MgO/ZnO superlattice (rock salt, (111) orientation), 1:1 cation layers per repeat, no external stress
functional: DFT (LDA)
remark: not checked against measurements
E − [0.5 E(rs-MgO) + 0.5 E(wz-ZnO)]: 101.4 meV per formula unit